{"compound": "amorphous InGaZnO4 (cooled at 3 K/ps)", "system": "In atom (neighbours O at 2.15, 2.16, 2.19, 2.19, 2.26 and 2.35 Å; nearest metal In at 3.30 Å; 4.85 Å from the defect) at an O vacancy (charge +1; the missing O was bonded to 1 In, 1 Ga and 2 Zn; nearest metals In at 1.7 Å, Ga at 2.0 Å, Zn at 2.3 Å, Zn at 2.6 Å and Ga at 3.5 Å)", "method": "r2SCAN", "remark": "not checked against measurements; a learned potential made the glass; this method's Ga and In couplings were 30 to 70% too small in two measured radicals; the isotropic part lacks core polarization; this form is never the stable one in HSE06", "isotropic hyperfine parameter a for In-115 [MHz]": 57.8, "principal value of A(¹¹⁵In) with the smallest magnitude [MHz]": 57.2, "principal value of A(¹¹⁵In) with the second-largest magnitude [MHz]": 57.2, "¹¹⁵In hyperfine coupling tensor principal component (largest in magnitude) [MHz]": 58.9}